{"compound": "HgZnSe2", "space_group": "P3m1", "system": "(11-20) surface, 4.2 Å film", "method": "DFT-LDA", "conduction band minimum below the vacuum level [eV]": 4.22}
{"compound": "TaSiC2", "space_group": "P63mc", "system": "(10-10) surface, 5.5 Å film", "method": "DFT (PBEsol)", "conduction band minimum below the vacuum level [eV]": 5.00}
{"compound": "NaAuO₂", "space_group": "C2/m, No. 12", "system": "(100) surface, 11.9-Å-thick slab", "method": "DFT-LDA", "conduction band minimum below the vacuum level [eV]": 5.10}
{"compound": "Ga₅AlN₆", "space_group": "P31m, No. 157", "system": "(101̄0) surface, 9.6-Å-thick slab", "method": "HSE06@PBE", "conduction band minimum below the vacuum level [eV]": 3.63}
{"compound": "WMoTeSe3", "system": "sheet", "method": "vdW-DF-cx", "conduction band minimum below the vacuum level [eV]": 3.73}
{"compound": "Tl₃AsSe₃", "space_group": "R3m, No. 160", "system": "(112̄0) surface, 9.8-Å-thick slab", "method": "DFT (PBEsol)", "conduction band minimum below the vacuum level [eV]": 3.63}
{"compound": "Zn₂SeTe", "space_group": "P3m1, No. 156", "system": "(112̄0) surface, 4.1-Å-thick slab", "method": "DFT-LDA", "conduction band minimum below the vacuum level [eV]": 2.96}
{"compound": "Sb₄S₃SeTe₂", "system": "two-dimensional crystal", "method": "PBEsol+D3", "remark": "doubtful", "conduction band minimum below the vacuum level [eV]": 4.50}
{"compound": "InGa₂Al₃As₆", "space_group": "Cm, No. 8", "system": "(010) surface, 6.1-Å-thick slab", "method": "DFT (PBEsol)", "conduction band minimum below the vacuum level [eV]": 5.01}
{"compound": "alpha-Ge", "system": "(111) surface, H-passivated thin film, t = 6.7 Å", "method": "HSE03", "conduction band minimum below the vacuum level [eV]": 3.83}
{"compound": "NbN", "space_group": "I41md", "system": "(110) surface, 6.2 Å film", "method": "PW91", "conduction band minimum below the vacuum level [eV]": 2.84}
{"compound": "In₃P₂As", "space_group": "Imm2, No. 44", "system": "(100) surface, 6.3-Å-thick slab", "method": "HSE06@PBE", "conduction band minimum below the vacuum level [eV]": 4.39}
{"compound": "rock salt KCl", "system": "(001) surface, 18.7-Å-thick slab", "method": "PBE+D3", "conduction band minimum below the vacuum level [eV]": 1.14, "lab value": "KCl (Fm-3m): electron affinity = 0.413 eV"}
{"compound": "Janus SnSSe", "system": "two-dimensional crystal, 2L", "method": "PBE+D3", "remark": "doubtful", "conduction band minimum below the vacuum level [eV]": 5.53}
{"compound": "monoclinic Cu₂GeS₃", "system": "(010) surface, 5.6-Å-thick slab", "method": "HSEsol", "conduction band minimum below the vacuum level [eV]": 5.24}
{"compound": "YScAlN3", "space_group": "P3m1", "system": "(11-20) surface, 7.9 Å film", "method": "DFT (PBEsol)", "conduction band minimum below the vacuum level [eV]": 2.54}